DFT results

P21/c Hf0.5Zr0.5O2 with 12.5% of the cations replaced by In and 12.5% by Nb (σ = 0, single SQS configuration, Hf12Zr12In4Nb4O64) was studied in HSE (remark: not checked against measurements), where its min(a_pc, b_pc, c_pc) equals 5.128 angstrom, its intermediate pseudo-cubic cell parameter equals 5.164 angstrom and its longest pseudocubic lattice parameter equals 5.323 angstrom.
tetragonal (P42/nmc) Hf0.5Zr0.5O2 with Ge on 18.8% of the cation sites (stress-free, one quasi-random Hf13Zr13Ge6O64 cell) was studied in LDA (remark: not checked against measurements; the tetragonal cell is distorted, and is tetragonal only on average), where its min(a_pc, b_pc, c_pc) equals 4.958 angstrom, its intermediate pseudo-cubic cell parameter equals 4.984 angstrom and its longest pseudocubic lattice parameter equals 5.175 angstrom.
Within LDA, non-polar orthorhombic (Pbcn) HfO2 with Ce on 6.25% of the cation sites (clamped to the polar phase's (111) plane at +2% biaxial strain, in its own lowest orientation, one quasi-random Hf30Ce2O64 cell) (remark: not checked against measurements) is found to have a min(a_pc, b_pc, c_pc) of 4.998 angstrom, an intermediate pseudo-cubic cell parameter of 5.158 angstrom and a longest pseudocubic lattice parameter of 5.456 angstrom.
Within LDA, monoclinic Hf0.5Zr0.5O2, space group P21/c, doped with scandium (6.25% of cation sites) and containing 1.56% compensating oxygen vacancies (in-plane cell vectors of the polar phase's (001) plane scaled by 0% biaxial strain, own orientation of lowest energy, one special quasi-random Hf15Zr15Sc2O63 cell) (remark: not checked against measurements) is found to have a min(a_pc, b_pc, c_pc) of 4.996 angstrom, an intermediate pseudo-cubic cell parameter of 5.187 angstrom and a longest pseudocubic lattice parameter of 5.226 angstrom.
polar orthorhombic (Pca21) ZrO2 (clamped to the polar phase's (111) plane at +3% biaxial strain, in its own lowest orientation) was studied in GGA-PBEsol (remark: not checked against measurements), where its min(a_pc, b_pc, c_pc) equals 5.114 angstrom, its intermediate pseudo-cubic cell parameter equals 5.116 angstrom and its longest pseudocubic lattice parameter equals 5.327 angstrom.
non-polar orthorhombic (Pbcn) Hf0.5Zr0.5O2 with Ga on 12.5% of the cation sites and Nb on 12.5% of the cation sites (stress-free, one quasi-random Hf12Zr12Ga4Nb4O64 cell) was studied in GGA-PBEsol (remark: not checked against measurements), where its min(a_pc, b_pc, c_pc) equals 4.887 angstrom, its intermediate pseudo-cubic cell parameter equals 5.127 angstrom and its longest pseudocubic lattice parameter equals 5.653 angstrom.
Within GGA-PBEsol, antipolar orthorhombic (Pbca) HfO2 with Al on 6.25% of the cation sites and compensating vacancies on 1.56% of the O sites, with the dopants filling adjacent cation planes in turn, normal to the polar phase's c axis (stress-free, Hf30Al2O63 cell) (remark: not checked against measurements) is found to have a min(a_pc, b_pc, c_pc) of 4.978 angstrom, an intermediate pseudo-cubic cell parameter of 5.032 angstrom and a longest pseudocubic lattice parameter of 5.189 angstrom.
Within r2SCAN+rVV10, tetragonal (P42/nmc) Hf0.5Zr0.5O2 with Ca on 6.25% of the cation sites and compensating vacancies on 3.12% of the O sites (stress-free, one quasi-random Hf15Zr15Ca2O62 cell) (remark: not checked against measurements; the tetragonal cell is distorted, and is tetragonal only on average) is found to have a min(a_pc, b_pc, c_pc) of 5.101 angstrom, an intermediate pseudo-cubic cell parameter of 5.105 angstrom and a longest pseudocubic lattice parameter of 5.149 angstrom.
Within LDA, Nb,N-codoped t-Hf0.5Zr0.5O2 (P42/nmc) with 12.5% Nb on the cation sublattice and 6.25% N on the anion sublattice (σ = 0, single SQS configuration, Hf14Zr14Nb4O60N4) (remark: not checked against measurements) is found to have a min(a_pc, b_pc, c_pc) of 5.012 angstrom, an intermediate pseudo-cubic cell parameter of 5.014 angstrom and a longest pseudocubic lattice parameter of 5.127 angstrom.
tetragonal (P42/nmc) Hf0.5Zr0.5O2 doped with Mo on 12.5% of the cation sites and charge-compensating vacancies on 6.25% of the cation sites (σ = 0, single SQS configuration, Zr14Hf12Mo4O64) was studied in r2SCAN+rVV10 (remark: not checked against measurements; the tetragonal cell is distorted, and is tetragonal only on average), where its min(a_pc, b_pc, c_pc) equals 5.064 angstrom, its intermediate pseudo-cubic cell parameter equals 5.072 angstrom and its longest pseudocubic lattice parameter equals 5.254 angstrom.
monoclinic (P21/c) ZrO2 with Ge on 6.25% of the cation sites (clamped to the polar phase's (111) plane at +3% biaxial strain, in its own lowest orientation, one quasi-random Zr30Ge2O64 cell) was studied in LDA (remark: not checked against measurements), where its min(a_pc, b_pc, c_pc) equals 4.941 angstrom, its intermediate pseudo-cubic cell parameter equals 5.122 angstrom and its longest pseudocubic lattice parameter equals 5.287 angstrom.
antipolar orthorhombic ZrO2 (space group Pbca) with substitutional germanium at 6.25% of cation sites and charge-uncompensated vacancies at 1.56% of O sites (σ = 0, single SQS configuration, Zr30Ge2O63) was studied in r²SCAN (remark: not checked against measurements), where its min(a_pc, b_pc, c_pc) equals 5.044 angstrom, its intermediate pseudo-cubic cell parameter equals 5.099 angstrom and its longest pseudocubic lattice parameter equals 5.259 angstrom.
ZrO2 + 12.5 at.% La (cation basis), orthorhombic Pbca, antipolar, with 3.12% of O sites empty to balance the dopant charge (σ = 0, single SQS configuration, Zr28La4O62) was studied in GGA-PBEsol (remark: not checked against measurements), where its min(a_pc, b_pc, c_pc) equals 5.125 angstrom, its intermediate pseudo-cubic cell parameter equals 5.177 angstrom and its longest pseudocubic lattice parameter equals 5.235 angstrom.
Hf0.5Zr0.5O2 + 6.25 at.% Ti (cation basis), orthorhombic Pbca, antipolar (in-plane cell vectors of the polar phase's (111) plane scaled by -1% biaxial strain, own orientation of lowest energy, one special quasi-random Hf15Zr15Ti2O64 cell) was studied in GGA-PBEsol (remark: not checked against measurements), where its min(a_pc, b_pc, c_pc) equals 4.976 angstrom, its intermediate pseudo-cubic cell parameter equals 5.028 angstrom and its longest pseudocubic lattice parameter equals 5.204 angstrom.
monoclinic ZrO2, space group P21/c, doped with gadolinium (6.25% of cation sites) and containing 1.56% compensating oxygen vacancies (in-plane cell vectors of the polar phase's (001) plane scaled by -3% biaxial strain, own orientation of lowest energy, one special quasi-random Zr30Gd2O63 cell) was studied in r2SCAN+rVV10 (remark: not checked against measurements; the monoclinic phase is strongly distorted), where its min(a_pc, b_pc, c_pc) equals 4.935 angstrom, its intermediate pseudo-cubic cell parameter equals 5.118 angstrom and its longest pseudocubic lattice parameter equals 5.467 angstrom.
polar o-Hf0.5Zr0.5O2 with 3.12% of the cations replaced by Mg and 1.56% of the O sites left vacant as compensation (in-plane cell vectors of the polar phase's (001) plane scaled by +2% biaxial strain, own orientation of lowest energy, one special quasi-random Zr16Hf15MgO63 cell) was studied in r²SCAN (remark: not checked against measurements), where its min(a_pc, b_pc, c_pc) equals 4.998 angstrom, its intermediate pseudo-cubic cell parameter equals 5.150 angstrom and its longest pseudocubic lattice parameter equals 5.363 angstrom.
Within HSE, P21/c Hf0.5Zr0.5O2 with 6.25% of the cations replaced by La and 6.25% by P (σ = 0, single SQS configuration, Hf14Zr14La2P2O64) (remark: not checked against measurements) is found to have a min(a_pc, b_pc, c_pc) of 5.184 angstrom, an intermediate pseudo-cubic cell parameter of 5.231 angstrom and a longest pseudocubic lattice parameter of 5.390 angstrom.
P21/c ZrO2 with 3.12% of the cations replaced by Ge and 3.12% by Ti (σ = 0, single SQS configuration, Zr30GeTiO64) was studied in HSE (remark: not checked against measurements), where its min(a_pc, b_pc, c_pc) equals 5.133 angstrom, its intermediate pseudo-cubic cell parameter equals 5.157 angstrom and its longest pseudocubic lattice parameter equals 5.338 angstrom.
tetragonal (P42/nmc) Hf0.5Zr0.5O2 with Sc on 6.25% of the cation sites and compensating vacancies on 1.56% of the O sites (stress-free, one quasi-random Hf15Zr15Sc2O63 cell) was studied in r2SCAN+rVV10 (remark: not checked against measurements), where its min(a_pc, b_pc, c_pc) equals 5.063 angstrom, its intermediate pseudo-cubic cell parameter equals 5.064 angstrom and its longest pseudocubic lattice parameter equals 5.163 angstrom.
monoclinic ZrO2, space group P21/c, doped with yttrium (12.5% of cation sites) and containing 3.12% compensating oxygen vacancies (in-plane cell vectors of the polar phase's (001) plane scaled by +2% biaxial strain, own orientation of lowest energy, one special quasi-random Zr28Y4O62 cell) was studied in LDA (remark: not checked against measurements), where its min(a_pc, b_pc, c_pc) equals 5.139 angstrom, its intermediate pseudo-cubic cell parameter equals 5.157 angstrom and its longest pseudocubic lattice parameter equals 5.324 angstrom.
ZrO2 in the monoclinic P21/c structure, Al content 6.25% of cation sites, oxygen-vacancy content 1.56% compensating and 1.56% uncompensated, per oxygen site (σ = 0, single SQS configuration, Zr30Al2O62) was studied in HSE (remark: not checked against measurements), where its min(a_pc, b_pc, c_pc) equals 5.145 angstrom, its intermediate pseudo-cubic cell parameter equals 5.161 angstrom and its longest pseudocubic lattice parameter equals 5.308 angstrom.
Within HSE, t-Hf0.5Zr0.5O2 (P42/nmc) with 6.25% N on the anion sites and 3.12% compensating O vacancies (per O site) (σ = 0, single SQS configuration, Hf16Zr16O58N4) (remark: not checked against measurements; the tetragonal cell is distorted, and is tetragonal only on average) is found to have a min(a_pc, b_pc, c_pc) of 5.083 angstrom, an intermediate pseudo-cubic cell parameter of 5.083 angstrom and a longest pseudocubic lattice parameter of 5.149 angstrom.
Within LDA, Hf0.5Zr0.5O2 + 6.25 at.% Ga (cation basis), orthorhombic Pbca, antipolar, with 1.56% of O sites empty to balance the dopant charge (σ = 0, single SQS configuration, Hf15Zr15Ga2O63) (remark: not checked against measurements) is found to have a min(a_pc, b_pc, c_pc) of 4.959 angstrom, an intermediate pseudo-cubic cell parameter of 5.016 angstrom and a longest pseudocubic lattice parameter of 5.174 angstrom.
Within GGA-PBEsol, P42/nmc Hf0.5Zr0.5O2 containing 3.12 cation% Ge and non-compensating O vacancies on 1.56% of the O sublattice (σ = 0, single SQS configuration, Zr16Hf15GeO63) (remark: not checked against measurements; the tetragonal cell is distorted, and is tetragonal only on average) is found to have a min(a_pc, b_pc, c_pc) of 5.066 angstrom, an intermediate pseudo-cubic cell parameter of 5.073 angstrom and a longest pseudocubic lattice parameter of 5.175 angstrom.